Computed values

- TiO$_2$(001) (anatase, hydroxylated, terminal OH at 4.7 nm⁻²), C atom (bonded to 2 H and 2 C; one of 2 alike) of intact adsorbed butanal, coverage = 0.78/nm2: PBEsol ΔSCF on r²SCAN+rVV10 geometries (remark: the real surface's full reconstruction is left out; at best metastable, as a reacted form is lower; a bond of the surface opens) E$_B$(C 1s) (adsorbate-free surface E$_{vac}$ = 0, calibrated to one experimental line) 290.57 eV
- fluorinated β-Ga$_2$O$_3$(010) slab with terminal F at 2.9 per nm² and bridging F at 8.7 per nm², Cl atom (in Cl3Hf; bonded to Hf, and to Ga of the surface) of reacted HfCl4 (split into Cl3Hf (on F and Ga) and Cl (on Ga)), coverage = 0.73/nm2: PBEsol ΔSCF on r²SCAN+rVV10 geometries (remark: its lab check passed, but had no case like this; the surface is metastable, as it has a lower form; other products may be lower) E$_B$(Cl 2p3/2) (adsorbate-free surface E$_{vac}$ = 0, calibrated to one experimental line) 205.79 eV